First-principles data

Ti₄Fe₂PdPtSb₄ [I-4, #82] by BEEF-vdW (remark: doubtful: it includes the strain energy of another functional's geometry) → energy relative to the composition-weighted average of Ti₂FePtSb₂ and Ti₂FePdSb₂ in their I-42d forms 0.215 meV atom⁻¹